DFT results

Crystal  Symmetry  Functional  Result
perovskite YGaO3  Pnma  r²SCAN  density 6.25 g/cc; energy above the lowest-energy combination of other phases 31 meV per atom; crystal binding energy relative to isolated atoms 6.10 eV per atom
tetragonal La10Te9  P4/m  r2SCAN+rVV10  V/N 35 A^3/atom
B1 LaSb  -  r²SCAN  magnetic moment per atom 0.0 μB per atom
tetragonal Zn2SiS4  I-4  r2SCANh  magnetic moment per atom 0.0 μB per atom